Calculated properties

We ran rev-vdW-DF2 on CHCHC adsorbed on Rh(111) precovered with 4.0 CH3C per nm² (1.01 nm² cell) and found that its nearest-neighbour C_ads–Rh_surf distance is 1.94 angstrom, its C-C bond length of the adsorbed species is 1.43 angstrom and its d(C–H) in the adsorbate is 1.10 angstrom.